DFT results

[r2SCAN on HSE06 geometries] cubic In2O3, vacancy–Ti complex (V_In–Ti_In), charge -1, spin 1/2, on the In site with 6 O at a mean 2.18 Å and the In site with 6 O at a mean 2.19 Å, about C1 symmetry, nucleus: In with 6 O at 2.13 to 2.23 Å, 4.7 Å from the atom with the most spin (remark: this charge is never the stable one; the isotropic part lacks core polarization): A_iso(¹¹⁵In) = -26.3 MHz, axial component of the ¹¹⁵In hyperfine tensor, (A∥ − a_iso)/2 = 1.01 MHz
[DD-PBE0 on HSE06 geometries] ZnGaInO4 (space group P2/m), vacancy–Al complex (V_Zn–Al_Ga), Ga and Zn ordered in rows, charge -1, spin 1/2, about C1 symmetry, nucleus: In with 6 O at 2.10 to 2.26 Å, 4.64 Å from the atom with the most spin (remark: this charge is never the stable one; the isotropic part lacks core polarization): A_iso(¹¹⁵In) = -15.5 MHz, axial component of the ¹¹⁵In hyperfine tensor, (A∥ − a_iso)/2 = 0.50 MHz